First-principles data

| compound | space group | system | method | result |
|---|---|---|---|---|
| Nb-V-Cr compound Nb3V2Cr | Cmmm | +3.6% biaxial strain in the (001) plane | DFT (r2SCAN) | longest distance from Nb to its first shell of neighbours 3.350 Å; strain normal to the (001) plane -3.650 % |
| Nb-W-Mo compound NbW4Mo | C2/m | at 2 GPa | DFT (r2SCAN) | longest distance from Nb to its first shell of neighbours 2.766 Å; change in volume -0.685 % |
| ordered Ta0.5Nb0.5Mo4 | Cmmm | +2% biaxial strain in the (001) plane | DFT (r2SCAN) | longest distance from Nb to its first shell of neighbours 2.846 Å; strain normal to the (001) plane -1.915 % |
| Ta4ZrNbW2Co4 | Amm2 | -0.75% biaxial strain in the (001) plane | DFT (r2SCAN) | longest distance from Nb to its first shell of neighbours 3.252 Å; strain normal to the (001) plane 0.832 % |
| NbMo2Si6 (niobium molybdenum silicide) | C222 | +1% biaxial strain in the (001) plane | DFT (r2SCAN) | longest distance from Nb to its first shell of neighbours 2.748 Å; strain normal to the (001) plane -0.442 % |
| CrNb2CN2 | Immm | +1.5% biaxial strain in the (010) plane | DFT (r2SCAN) | longest distance from Nb to its first shell of neighbours 2.353 Å; strain normal to the (010) plane -0.711 % |
| Nb-Cu-Ni compound NbCuNi6 | Cmmm | -3% biaxial strain in the (001) plane | DFT (r2SCAN) | longest distance from Nb to its first shell of neighbours 2.634 Å; strain normal to the (001) plane 3.230 % |